Simulation summary

reactant complex of the gas-phase ligand exchange SiH2(CH2CH3)(N(CH3)2) + Zn(C2H5)2 → SiH(CH2CH3)2(N(CH3)2) + ZnH(C2H5), singlet / PBE0-D3(BJ)//ωB97X-D3(BJ) (remark: not checked against measurements) / enthalpy relative to the separated reactants at 298 K -27.3 kJ/mol
BBr3···CH3SH precursor complex on the gas-phase protolysis pathway to BBr2SCH3 + HBr, singlet / r2SCAN-D4//ωB97X-D3(BJ) (remark: not checked against measurements) / enthalpy relative to the separated reactants at 298 K -48.5 kJ/mol
entrance-channel complex of the gas-phase abstraction reaction Zr(N(CH3)2)4 + H -> Zr(CH3NCH2)(N(CH3)2)3 + H2, doublet / PBE0-D3(BJ)//ωB97X-D3(BJ) (remark: not checked against measurements) / enthalpy relative to the separated reactants at 298 K -39.5 kJ/mol
reactant complex of the gas-phase ligand exchange Ni(CH2CHCH2)Cp + Al(C2H5)3 → Ni(C2H5)Cp + Al(CH2CHCH2)(C2H5)2, singlet / PW6B95-D3(BJ)//ωB97X-D3(BJ) (remark: not checked against measurements) / enthalpy relative to the separated reactants at 298 K -46.6 kJ/mol
the product complex of the gas-phase protolysis Al(CH3CH(CH3)O)(CH3)2 + CH3SH → Al(CH3S)(CH3)2 + CH3CH(CH3)OH, singlet / r2SCAN-D4//ωB97X-D3(BJ) (remark: not checked against measurements) / enthalpy relative to the separated reactants at 298 K -59.8 kJ/mol
reactant complex of the gas-phase ligand exchange Ru(Me-amd)2(CO)2 + BCl3 → Ru(Me-amd)Cl(CO)2 + BCl2N(C(CH3)(NCH3))(CH3), singlet; Me-amd: N,N'-dimethylacetamidinate / ωB97M-V//ωB97X-D3(BJ) (remark: not checked against measurements) / enthalpy relative to the separated reactants at 298 K -129.7 kJ/mol
product complex of the gas-phase protolysis Pt(CH3)3Cp + HBr → Pt(CH3)3Br + CpH, singlet / ωB97M-V//ωB97X-D3(BJ) (remark: not checked against measurements) / enthalpy relative to the separated reactants at 298 K -44.6 kJ/mol
AlFI2···HI precursor complex on the gas-phase protolysis pathway to AlI3 + HF, singlet / r2SCAN-D4//ωB97X-D3(BJ) (remark: not checked against measurements) / enthalpy relative to the separated reactants at 298 K -30.9 kJ/mol